| compound | space group | case | theory | remark | result |
|---|---|---|---|---|---|
| Ni2VGa | Fm-3m | r2SCAN structure | HSE06 + Boltzmann transport with a constant mean free path | the same calculation in r2SCAN missed its lab check; the lattice has imaginary phonons at 295 K in one or more functionals | ordinary weak-field Hall coefficient at 295 K (negative if electron-like) 2.77 ×10⁻¹⁰ m³/C |
| LaRhSi3 | I4mm | r2SCAN structure | PBEsol + Boltzmann transport with a constant mean free path | the same calculation in r2SCAN missed its lab check | ordinary weak-field Hall coefficient at 295 K (negative if electron-like) (field along a) 0.349 ×10⁻¹⁰ m³/C; ordinary weak-field Hall coefficient at 295 K (negative if electron-like) (field along c) 3.13 ×10⁻¹⁰ m³/C; ordinary weak-field Hall coefficient at 295 K (negative if electron-like) (averaged over directions) 1.28 ×10⁻¹⁰ m³/C |
| Hf2Pt3 | I4/mmm | r2SCAN structure | r²SCAN + Boltzmann transport with a constant relaxation time | this method missed its lab check on Hall coefficients for a constant mean free path; the lattice has imaginary phonons at 295 K in one or more functionals; a component's sign depends on the scattering that is assumed | ordinary weak-field Hall coefficient at 295 K (negative if electron-like) (field along a) 0.606 ×10⁻¹⁰ m³/C; ordinary weak-field Hall coefficient at 295 K (negative if electron-like) (field along c) 0.094 ×10⁻¹⁰ m³/C; ordinary weak-field Hall coefficient at 295 K (negative if electron-like) (averaged over directions) 0.436 ×10⁻¹⁰ m³/C |
| niobium indium carbide MAX phase | - | - | r²SCAN + Boltzmann transport with electron-phonon scattering | this method missed its lab check on Hall coefficients for a constant mean free path | ordinary weak-field Hall coefficient at 295 K (negative if electron-like) (field along a) -3.90 ×10⁻¹⁰ m³/C; ordinary weak-field Hall coefficient at 295 K (negative if electron-like) (field along c) -0.174 ×10⁻¹⁰ m³/C; ordinary weak-field Hall coefficient at 295 K (negative if electron-like) (averaged over directions) -2.66 ×10⁻¹⁰ m³/C; phonon-limited Hall mobility at 295 K (from the means over directions) 11 cm²/(V s) |
| Zr3Al2 | P42/mnm | r2SCAN structure | HSE06 + Boltzmann transport with a constant mean free path | the same calculation in r2SCAN missed its lab check; so anisotropic that a polycrystal's value can lie far from the mean | ordinary weak-field Hall coefficient at 295 K (negative if electron-like) (field along a) 0.874 ×10⁻¹⁰ m³/C; ordinary weak-field Hall coefficient at 295 K (negative if electron-like) (field along c) 7.21 ×10⁻¹⁰ m³/C; ordinary weak-field Hall coefficient at 295 K (negative if electron-like) (averaged over directions) 2.98 ×10⁻¹⁰ m³/C |
| LaNi4Si | Cmmm | r2SCAN structure, axes c < a < b | r²SCAN + Boltzmann transport with a constant relaxation time | this method missed its lab check on Hall coefficients for a constant mean free path | ordinary weak-field Hall coefficient at 295 K (negative if electron-like) (field along a) -0.148 ×10⁻¹⁰ m³/C; ordinary weak-field Hall coefficient at 295 K (negative if electron-like) (field along b) 0.733 ×10⁻¹⁰ m³/C; ordinary weak-field Hall coefficient at 295 K (negative if electron-like) (field along c) -3.17 ×10⁻¹⁰ m³/C; ordinary weak-field Hall coefficient at 295 K (negative if electron-like) (averaged over directions) -0.860 ×10⁻¹⁰ m³/C |
| OTi6 | P-31m | r2SCAN structure | LAK + Boltzmann transport with a constant mean free path | the same calculation in r2SCAN missed its lab check; the mean Hall coefficient's sign depends on the scattering that is assumed; so anisotropic that a polycrystal's value can lie far from the mean | ordinary weak-field Hall coefficient at 295 K (negative if electron-like) (field along a) -1.17 ×10⁻¹⁰ m³/C; ordinary weak-field Hall coefficient at 295 K (negative if electron-like) (field along c) 2.45 ×10⁻¹⁰ m³/C; ordinary weak-field Hall coefficient at 295 K (negative if electron-like) (averaged over directions) 0.036 ×10⁻¹⁰ m³/C |
| Au3Cd5 | I4/mcm | r2SCAN structure | LAK + Boltzmann transport with a constant relaxation time | the same calculation in r2SCAN missed its lab check on Hall coefficients for a constant mean free path | ordinary weak-field Hall coefficient at 295 K (negative if electron-like) (field along a) -4.16 ×10⁻¹⁰ m³/C; ordinary weak-field Hall coefficient at 295 K (negative if electron-like) (field along c) -7.74 ×10⁻¹⁰ m³/C; ordinary weak-field Hall coefficient at 295 K (negative if electron-like) (averaged over directions) -5.35 ×10⁻¹⁰ m³/C |
| CuSn3Zr5 | P6_3/mcm | r2SCAN structure | r²SCAN+SOC + Boltzmann transport with a constant mean free path | the same calculation in r2SCAN missed its lab check; a component's sign depends on the scattering that is assumed; may not be converged; so anisotropic that a polycrystal's value can lie far from the mean | ordinary weak-field Hall coefficient at 295 K (negative if electron-like) (field along a) 0.553 ×10⁻¹⁰ m³/C; ordinary weak-field Hall coefficient at 295 K (negative if electron-like) (field along c) 6.38 ×10⁻¹⁰ m³/C; ordinary weak-field Hall coefficient at 295 K (negative if electron-like) (averaged over directions) 2.50 ×10⁻¹⁰ m³/C |
| Heusler AlPd2Sc | - | r2SCAN structure | r²SCAN+SOC + Boltzmann transport with a constant relaxation time | the same calculation in r2SCAN missed its lab check on Hall coefficients for a constant mean free path; the lattice has imaginary phonons at 295 K in one or more functionals | ordinary weak-field Hall coefficient at 295 K (negative if electron-like) 0.572 ×10⁻¹⁰ m³/C |
| PtGe2 | Pnnm | axes c < a < b | r²SCAN + Boltzmann transport with electron-phonon scattering | this method missed its lab check on Hall coefficients for a constant mean free path | ordinary weak-field Hall coefficient at 295 K (negative if electron-like) (field along a) 7.39 ×10⁻¹⁰ m³/C; ordinary weak-field Hall coefficient at 295 K (negative if electron-like) (field along b) 6.14 ×10⁻¹⁰ m³/C; ordinary weak-field Hall coefficient at 295 K (negative if electron-like) (field along c) 5.06 ×10⁻¹⁰ m³/C; ordinary weak-field Hall coefficient at 295 K (negative if electron-like) (averaged over directions) 6.20 ×10⁻¹⁰ m³/C; phonon-limited Hall mobility at 295 K (from the means over directions) 23 cm²/(V s) |
| cubic lutetium dihydride | - | - | RPBE + Boltzmann transport with electron-phonon scattering | the same calculation in r2SCAN missed its lab check on Hall coefficients for a constant mean free path | ordinary weak-field Hall coefficient at 295 K (negative if electron-like) 0.110 ×10⁻¹⁰ m³/C; phonon-limited Hall mobility at 295 K 0.83 cm²/(V s) |
| B2 CdSc | Pm-3m | r2SCAN structure | HSE06 + Boltzmann transport with a constant mean free path | the same calculation in r2SCAN missed its lab check | ordinary weak-field Hall coefficient at 295 K (negative if electron-like) 1.46 ×10⁻¹⁰ m³/C |
| Ge3Nb5 | P6_3/mcm | r2SCAN structure | r²SCAN + Boltzmann transport with a constant relaxation time | this method missed its lab check on Hall coefficients for a constant mean free path; the mean Hall coefficient's sign depends on the scattering that is assumed | ordinary weak-field Hall coefficient at 295 K (negative if electron-like) (field along a) 2.56 ×10⁻¹⁰ m³/C; ordinary weak-field Hall coefficient at 295 K (negative if electron-like) (field along c) -10.2 ×10⁻¹⁰ m³/C; ordinary weak-field Hall coefficient at 295 K (negative if electron-like) (averaged over directions) -1.71 ×10⁻¹⁰ m³/C |
| Hg2Rb | Imma | r2SCAN structure, axes a < b < c | PBEsol + Boltzmann transport with a constant mean free path | the same calculation in r2SCAN missed its lab check | ordinary weak-field Hall coefficient at 295 K (negative if electron-like) (field along a) -2.05 ×10⁻¹⁰ m³/C; ordinary weak-field Hall coefficient at 295 K (negative if electron-like) (field along b) -4.21 ×10⁻¹⁰ m³/C; ordinary weak-field Hall coefficient at 295 K (negative if electron-like) (field along c) -1.21 ×10⁻¹⁰ m³/C; ordinary weak-field Hall coefficient at 295 K (negative if electron-like) (averaged over directions) -2.49 ×10⁻¹⁰ m³/C |
| O6Re2Sc | P2_1/c | r2SCAN structure, axes b < c < a | r²SCAN+SOC + Boltzmann transport with a constant mean free path | the same calculation in r2SCAN missed its lab check; so anisotropic that a polycrystal's value can lie far from the mean | ordinary weak-field Hall coefficient at 295 K (negative if electron-like) (averaged over directions) -7.95 ×10⁻¹⁰ m³/C |
| CoGe2Y | Cmcm | r2SCAN structure, axes c < a < b | LAK + Boltzmann transport with a constant relaxation time | the same calculation in r2SCAN missed its lab check on Hall coefficients for a constant mean free path; so anisotropic that a polycrystal's value can lie far from the mean | ordinary weak-field Hall coefficient at 295 K (negative if electron-like) (field along a) 3.06 ×10⁻¹⁰ m³/C; ordinary weak-field Hall coefficient at 295 K (negative if electron-like) (field along b) 0.709 ×10⁻¹⁰ m³/C; ordinary weak-field Hall coefficient at 295 K (negative if electron-like) (field along c) 1.16 ×10⁻¹⁰ m³/C; ordinary weak-field Hall coefficient at 295 K (negative if electron-like) (averaged over directions) 1.64 ×10⁻¹⁰ m³/C |
| CdI2-type hafnium ditelluride | - | - | PBEsol + Boltzmann transport with electron-phonon scattering | the same calculation in r2SCAN missed its lab check on Hall coefficients for a constant mean free path; without dispersion, so weakly bound layers or chains may lie too far apart; it has a gap, or nearly one, in some functional, so may be no metal; the lattice has imaginary phonons at 295 K in one or more functionals; so anisotropic that a polycrystal's value can lie far from the mean; the phonons aren't converged | ordinary weak-field Hall coefficient at 295 K (negative if electron-like) (field along a) 11.5 ×10⁻¹⁰ m³/C; ordinary weak-field Hall coefficient at 295 K (negative if electron-like) (field along c) 5.32 ×10⁻¹⁰ m³/C; ordinary weak-field Hall coefficient at 295 K (negative if electron-like) (averaged over directions) 9.42 ×10⁻¹⁰ m³/C; phonon-limited Hall mobility at 295 K (from the means over directions) 15 cm²/(V s) |
| pentavanadium trisilicide | I4/mcm | r2SCAN structure | LAK + Boltzmann transport with a constant mean free path | the same calculation in r2SCAN missed its lab check; the mean Hall coefficient's sign depends on the scattering that is assumed | ordinary weak-field Hall coefficient at 295 K (negative if electron-like) (field along a) 1.96 ×10⁻¹⁰ m³/C; ordinary weak-field Hall coefficient at 295 K (negative if electron-like) (field along c) 0.975 ×10⁻¹⁰ m³/C; ordinary weak-field Hall coefficient at 295 K (negative if electron-like) (averaged over directions) 1.63 ×10⁻¹⁰ m³/C |
| Pd2Si2Sr | I4/mmm | r2SCAN structure | LAK + Boltzmann transport with a constant mean free path | the same calculation in r2SCAN missed its lab check; a component's sign depends on the scattering that is assumed | ordinary weak-field Hall coefficient at 295 K (negative if electron-like) (field along a) 0.277 ×10⁻¹⁰ m³/C; ordinary weak-field Hall coefficient at 295 K (negative if electron-like) (field along c) 0.586 ×10⁻¹⁰ m³/C; ordinary weak-field Hall coefficient at 295 K (negative if electron-like) (averaged over directions) 0.380 ×10⁻¹⁰ m³/C |
| CsCl-type AlIr | - | - | PBEsol + Boltzmann transport with electron-phonon scattering | the same calculation in r2SCAN missed its lab check on Hall coefficients for a constant mean free path | ordinary weak-field Hall coefficient at 295 K (negative if electron-like) 1.95 ×10⁻¹⁰ m³/C; phonon-limited Hall mobility at 295 K 60 cm²/(V s) |
| D019 Ir3Mo | - | r2SCAN structure | HSE06 + Boltzmann transport with a constant mean free path | the same calculation in r2SCAN missed its lab check; a component's sign depends on the scattering that is assumed | ordinary weak-field Hall coefficient at 295 K (negative if electron-like) (field along a) -0.433 ×10⁻¹⁰ m³/C; ordinary weak-field Hall coefficient at 295 K (negative if electron-like) (field along c) 1.99 ×10⁻¹⁰ m³/C; ordinary weak-field Hall coefficient at 295 K (negative if electron-like) (averaged over directions) 0.374 ×10⁻¹⁰ m³/C |
| MgZn2-type CsNa2 | - | r2SCAN structure | HSE06 + Boltzmann transport with a constant mean free path | the same calculation in r2SCAN missed its lab check | ordinary weak-field Hall coefficient at 295 K (negative if electron-like) (field along a) -10.8 ×10⁻¹⁰ m³/C; ordinary weak-field Hall coefficient at 295 K (negative if electron-like) (field along c) -0.254 ×10⁻¹⁰ m³/C; ordinary weak-field Hall coefficient at 295 K (negative if electron-like) (averaged over directions) -7.28 ×10⁻¹⁰ m³/C |
| PdBe5 | F-43m | r2SCAN structure | r²SCAN+SOC + Boltzmann transport with a constant relaxation time | the same calculation in r2SCAN missed its lab check on Hall coefficients for a constant mean free path | ordinary weak-field Hall coefficient at 295 K (negative if electron-like) 20.4 ×10⁻¹⁰ m³/C |